We ran r²SCAN+rVV10 with HSE06 band edges on a Pt2Si (100)/NdSF (001) Schottky contact (remark: this method failed a lab check: a barrier's change between two metals on one substrate; 4f levels left out) and found that its n-SBH is -0.09 eV and its p-SBH is 2.14 eV.
When the ZrCoBi (110)/K2O (110) interface is calculated with r²SCAN+rVV10, the ideal work of separation is 2.14 J/m2, the smallest cross-interface atomic separation is 2.00 Å and the interface dipole (ID) is 4.07 eV.
When CrB on ZnTe (001) is calculated with r²SCAN with HSE06 band edges (remark: this method failed its lab check), the n-SBH is 1.58 eV and the p-SBH is 0.38 eV.
We ran r²SCAN+rVV10 with HSE06 band edges on a NdSe (100)/HgCdTe2 (001) [zincblende (100)] Schottky contact (remark: this method failed a lab check: a barrier's change between two metals on one substrate; 4f levels left out) and found that its n-SBH is -0.57 eV and its p-SBH is 1.00 eV.